Computed values

Crystal  Symmetry  Functional  Remark  E<sub>f</sub> [eV per atom]
Ga<sub>2</sub>HgPdLa  I-4m2, tetragonal  PBEsol  -  -0.63
Zn<sub>4</sub>Li<sub>5</sub>  P-3m1, trigonal  HSE06  doubtful: it includes the strain energy of another functional's geometry  -0.17
Zn<sub>4</sub>HgSe<sub>3</sub>Te<sub>2</sub>  R3m, rhombohedral  PBEsol  -  -0.45
Ga<sub>2</sub>InPdLa  I-4m2, tetragonal  HSE06  -  -0.78
NiRhYLa  Amm2, orthorhombic  OFR2  doubtful: it includes the strain energy of another functional's geometry  -0.55
Ga<sub>2</sub>Au<sub>2</sub>LaSr  P-3m1, trigonal  MACE-MPA-0 (machine-learned potential)  -  -0.73
Ba3HfTi2O9  P-3m1  LDA  doubtful: it includes the strain energy of another functional's geometry  -3.64
Zn5SSe2Te2  I4mm  LDA+SOC  -  -0.33